Calculated properties

compound  symmetry  case  theory  remark  result
ThOHBr  R-3m  -  r2SCAN+D4  -  static dielectric constant ε<sub>0</sub> 10.8
Sr2AuAs  Fm-3m  -  r2SCAN  -  E<sub>f</sub> -1.11 eV per atom
NbMoAl  Imma  -  r2SCAN  -  E<sub>f</sub> -0.20 eV per atom
BeNaAgSiSe<sub>4</sub>  I-4  -  r2SCAN  -  E<sub>f</sub> -0.71 eV per atom
RbReCl<sub>6</sub>  R-3  +1% biaxial strain parallel to (10-10), zero out-of-plane strain  SevenNet-0 (machine-learned potential)  -  wavenumber of the lowest-lying optical phonon at the Brillouin zone centre (negative if imaginary) 23.12 cm^-1
TaTi<sub>2</sub>MoCo<sub>2</sub>  Fmm2  -  r2SCAN+rVV10  -  E<sub>f</sub> -0.15 eV per atom
CaPdNiP<sub>2</sub>  I-4m2  [001] axis strained by +3.6%, remaining dimensions unchanged  HSE06  -  near-Fermi-level density of states (DOS, window half-width ≈ 0.2 eV) 0.338 states/eV per atom; strain energy per atom 14.10 meV/atom; uniaxial stress σ (positive in tension) 7.811 GPa
AgBi<sub>3</sub>O<sub>6</sub>  P2/m  -  r2SCAN-L  -  V/N 15.4 Å3/atom
GaAl3As2PSb  Pm  -  PBEsol  without LO-TO splitting  highest-frequency Γ mode without LO–TO splitting 404 cm^-1
RbB2NbO6  R-3  -  N12  -  E<sub>f</sub> -2.55 eV per atom
LaGe<sub>5</sub>  Immm  -  vdW-DF3-opt1  -  near-Fermi-level density of states (DOS, window half-width ≈ 0.2 eV) 0.431 states/eV per atom
Nb<sub>3</sub>Ru<sub>2</sub>Mo<sub>2</sub>  R-3m  -  r2SCAN  -  resistivity ρ at 300 K 41.1 μΩ·cm